{"formula": "HfCp(NMe2)3 adsorbed on bare MgO(100)", "case": "molecularly adsorbed at 0.71 per nm²", "xc": "r²SCAN+rVV10", "net QTAIM charge of the adsorbate [e]": -0.14, "adsorption-induced vacuum level shift [eV]": -0.57}
{"formula": "bare Ru(0001)", "case": "surface Ru atom (bonded to H and 9 Ru; level with the adsorbate-free surface's top heavy atom; one of 4 alike) beside reacted H2Se (split into Se (on Ru) and 2 × H (on Ru)), coverage 0.99 per nm²", "xc": "r²SCAN on r²SCAN+rVV10 geometries", "remark": "other products may be lower", "ground-state Bader charge of Ru [e]": 0.02, "q_Bader(Ru) with the core hole (hole charge included) [e]": -0.26}
{"formula": "gas-phase dissociative electron attachment e⁻ + PH2(NHMe) → PH(NHMe)⁻ + H", "xc": "B2GP-PLYP-D3(BJ)//ωB97X-D3(BJ)", "remark": "not checked against measurements", "thermochemical reaction threshold ΔE(0 K) [eV]": 2.54}
{"formula": "SiHCl3* dissociation to SiCl3* + H* over the hexagonal MoSi2(10-11) surface with Si termination", "xc": "rev-vdW-DF2", "remark": "this method missed its lab check; DFT didn't follow the whole path", "transition-state energy relative to the adsorbed reactant [eV]": 0.32, "Ea,app (from the gas-phase reactant) [eV]": -0.09}
{"formula": "amorphous In2O3", "case": "O atom (bonded to 4 In; 4.00 Å from the defect) at an O vacancy holding one H (charge +1; as H on metal; the missing O was bonded to 3 In; nearest metals In at 1.6 Å, In at 2.2 Å, In at 2.4 Å, In at 3.1 Å and In at 3.8 Å)", "xc": "r²SCAN", "remark": "such values missed their lab check; a learned potential made the glass; includes a lasting rearrangement of the glass", "electric quadrupole coupling constant C_Q of the O-17 nucleus [MHz]": -2.10, "quadrupolar asymmetry parameter ηQ": 0.88}
{"formula": "splitting of a free RuH2(CO)2 molecule into neutral RuH(CO)2 and H fragments", "xc": "PBE0-D3(BJ)//ωB97X-D3(BJ)", "remark": "not checked against measurements", "D_0 [eV]": 2.82}
{"formula": "wurtzite polymorph of ZnO", "case": "(0001) layer biaxially strained by -3%", "xc": "PBEsol", "remark": "not checked against measurements", "electromechanical coupling factor kt² [%]": 3.4}
{"formula": "bare Cu(111) versus amorphous SiO2 with 4.1 OH per nm²", "case": "initial uptake of tetrakis(tert-butoxo)hafnium after the inhibitor (dimethylamino)trimethylsilane (100 Pa; a full layer wherever it stays), precursor at 10 Pa", "xc": "transition-state theory on rev-vdW-DF2//r²SCAN+rVV10 (no better than guessing on published processes)", "remark": "this method missed its lab check on sticking probabilities; first steps on ideal surfaces, not a film's selectivity; one patch of a glass that a learned potential made; the slab has a lower form; this approach missed its lab check on selectivity; uptake on SiO2 is rough", "decadic logarithm of the uptake rate ratio r(Cu(111))/r(SiO2) at 150 °C": 29.2}
{"formula": "Nb(110) with adsorbed HCl and no other surface species or termination layer", "case": "molecularly adsorbed at 0.81 per nm²", "xc": "r²SCAN+rVV10", "remark": "at best metastable, as a reacted form is lower in r2SCAN+rVV10", "net QTAIM charge of the adsorbate [e]": -0.04, "Φ(with adsorbate) − Φ(without adsorbate) [eV]": -0.39}
{"formula": "amorphous InGaZnO_x (In/Ga/Zn molar ratio 2/2/1)", "case": "13 non-hydroxyl O atoms (those within 4 Å of the defect) at interstitial H (charge +1; as a hydroxyl; nearest metals Zn at 2.5 Å, Zn at 2.6 Å, Ga at 2.7 Å, In at 2.7 Å and In at 2.9 Å)", "xc": "r²SCAN", "remark": "not checked against measurements; a learned potential made the glass; without the cell's charged background, about 0.2 eV higher per unit of positive charge", "average initial-state O 1s core-level binding energy shift relative to the same atoms in the defect-free structure [eV]": 0.13}
{"formula": "+2 charge state of a peroxide created by self-trapping of holes in a-In-Ga-O (In-to-Ga ratio of 3 to 1)", "case": "on atoms within a few Å of an O site at the VBM, initial O–In bond lengths 2.05, 2.14 and 2.19 Å", "xc": "r²SCAN", "remark": "a learned potential made the glass; not checked against measurements, and a related check on crystals missed; a single hole may be bound too weakly; one site in one model; a lower form of another sort isn't counted; the holes would rather be in the valence band", "defect correlation energy U_eff [eV]": -1.53}
{"formula": "the reaction CH3Br* → CH3* + Br* on Si-terminated TiSi(210) (axes b < c < a)", "xc": "optB88-vdW//rev-vdW-DF2", "remark": "not checked against measurements", "ΔE of reaction with adsorbates at infinite separation [eV]": -1.11}
{"formula": "amorphous InGaZnO4 with 6.9 OH per nm²", "case": "tricarbonyl(trimethylenemethane)ruthenium adsorbed on a full inhibitor layer of butanethiol (bound by BuSH + OH* → C4H9S* + H2O; 5.2 per nm²), 1.16 nm² cell, gas at 10 Pa", "xc": "transition-state theory on optB88-vdW//r²SCAN+rVV10", "remark": "not checked against measurements; one patch of a glass that a learned potential made; the slab has a lower form; with estimated vibrations", "base-10 logarithm of the equilibrium fractional coverage of the intact adsorbate at 250 °C, without reactions": -7.3}
{"formula": "gaseous Sn(SiMe3)Cl3", "case": "name: trichloro(trimethylsilyl)tin", "xc": "ωB97M-V//ωB97X-D3(BJ)", "chlorine 3p content of the orbital vacated by vertical electron removal [%]": 41, "silicon 3p content of the orbital vacated by vertical electron removal [%]": 21, "tin 5p content of the orbital vacated by vertical electron removal [%]": 11, "carbon 2p content of the orbital vacated by vertical electron removal [%]": 9, "tin 5s content of the orbital vacated by vertical electron removal [%]": 7, "hydrogen 1s content of the orbital vacated by vertical electron removal [%]": 5}
{"formula": "amorphous SiO2 with 4.1×10¹⁴ OH/cm²", "case": "reaction OH* + aniline → NHPh* + H2O, A = 1.45 nm², P = 10 Pa", "xc": "transition-state theory on HSE06-D3(BJ)//r²SCAN+rVV10", "remark": "r2SCAN+rVV10 missed its lab check on sticking probabilities; one patch of a glass that a learned potential made; the slab has a lower form", "Arrhenius Ea of the reaction from the adsorbed state at 250 °C [eV]": 1.77, "log k (base 10, k in s⁻¹) for the surface reaction from the adsorbed state at 250 °C": -5.2, "base-10 logarithm of the reverse rate coefficient in s⁻¹ at 250 °C": 10.7, "log10 of the reactive sticking coefficient at 250 °C": -12.3}
{"formula": "zinc-blende SiGe", "sg": "F-43m", "case": "vacancy-C pair (V_Si–C_Si), atomically ordered alloy, net magnetization 1 μB/cell (q = +1), 0 μB/cell (q = 0)", "xc": "DD-r²SCAN", "remark": "the same atoms are lower as another defect; the spin is unsure; may be a broken-symmetry spin state; such values missed their lab check", "Franck–Condon shift dFC in charge state +1, from the geometry of charge state 0 [eV]": 0.06, "Huang–Rhys S of the final charge state +1 after a vertical transition at the geometry of charge state 0": 4.5, "effective phonon frequency ħΩ for charge state +1 in the +1/0 configuration coordinate diagram [meV]": 14, "Franck–Condon shift dFC in charge state 0, from the geometry of charge state +1 [eV]": 0.07, "Huang–Rhys S of the final charge state 0 after a vertical transition at the geometry of charge state +1": 4.8, "effective phonon frequency ħΩ for charge state 0 in the +1/0 configuration coordinate diagram [meV]": 15}
{"formula": "bare (110) face of RuAl", "case": "surface Ru atom (bonded to 6 Al and 4 Ru, and to Cl of the adsorbate; 0.1 Å above the adsorbate-free surface's top heavy atom) beside intact adsorbed HCl, adsorbed at a surface density of 1.00 × 10¹⁴ per cm²", "xc": "PBEsol ΔSCF on r²SCAN+rVV10 geometries", "remark": "its lab check passed, but had no case like this; at best metastable, as a reacted form is lower", "ΔBE(Ru 3d5/2) vs. the substrate peak [eV]": 0.07}
{"formula": "neutral Cl atom interacting with a neutral Sc atom in vacuum", "case": "lowest electronic state found, relative to the separated-atom limit", "xc": "scalar-relativistic MP2", "remark": "not checked against measurements", "two-body interaction energy at 0.45 Å separation [eV]": 1074.1, "two-body interaction energy at 0.5 Å separation [eV]": 808.9, "two-body interaction energy at 0.6 Å separation [eV]": 488.9, "two-body interaction energy at 0.7 Å separation [eV]": 315.4, "two-body interaction energy at 0.8 Å separation [eV]": 198.6, "two-body interaction energy at 0.9 Å separation [eV]": 123.1}
{"formula": "amorphous HfO2 with 6.7×10¹⁴ OH/cm²", "case": "(cyclopentadienyl)tris(dimethylamido)hafnium adsorbed on a full inhibitor layer of acetylacetone (enol) (bound by Hacac + OH* → C5H7O2* + H2O; 3.3 per nm²), A = 1.19 nm² per cell", "xc": "transition-state theory on HSE06-D3(BJ)//r²SCAN+rVV10", "remark": "not checked against measurements; one patch of a glass that a learned potential made; with estimated vibrations", "lg(k_des/s⁻¹), molecular desorption, T = 150 °C": 11.2, "lg(k_des/s⁻¹), molecular desorption, T = 250 °C": 12.7}
{"formula": "polar orthorhombic (Pca21) HfO2 with Lu on 12.5% of the cation sites and compensating vacancies on 3.12% of the O sites", "case": "stress-free, one quasi-random Hf28Lu4O62 cell", "xc": "HSE06", "remark": "not checked against measurements", "mean optical dielectric constant": 4.29}
{"formula": "H_O in the TaC(001)–m-HfO2(001)–TaC(001) capacitor stack", "case": "1.9 Å from the terminating plane of the electrode at interface 1, local bonding 2 Hf + 1 Ta, density per area 7.5×10¹³ cm⁻²", "xc": "PBEsol", "remark": "one site in one model; includes another atom's leaving its site; includes a wider rearrangement of the stack; only its sign was checked against measurements", "shift in electron barrier height (positive if the EWF increases) [eV]": -0.01}
{"formula": "atomic Br adsorbed on Si/Ti-terminated C54-TiSi2(131) (axes a < b < c)", "xc": "rev-vdW-DF2", "ZPE change on adsorption [eV]": 0.02, "net atoms-in-molecules (AIM) charge of the adsorbate [e]": -0.55, "change in work function due to adsorption of one adsorbate per 1.11 nm² [eV]": 0.52, "ω_max of the adsorbate (harmonic) [cm⁻¹]": 186}
{"formula": "wolfram (W)", "sg": "Im-3m", "case": "W vacancy at the 1/2⟨111⟩ 71° mixed dislocation, dislocation with b = 1/2⟨111⟩ lying along ⟨111⟩ in the (110) slip plane, defect–image distance 8.2 Å along the line", "xc": "PBEsol", "remark": "the same calculation in r2SCAN missed its lab check", "Eb to the dislocation, positive if attractive [eV]": 2.12}
{"formula": "NO adsorbed on Cl-terminated Si(100)-(2×1) with one Cl per dimer atom", "case": "coverage 0.85 per nm², reacted: its N on 2 Si, its O on 1 Si, inserted into a surface bond, and in the surface 2 Si-Si bonds opened", "xc": "r²SCAN+rVV10", "remark": "not checked against measurements; other products may be lower", "reactive adsorption energy E_ads vs. gas-phase adsorbate (more negative = stronger binding) [eV]": -1.46}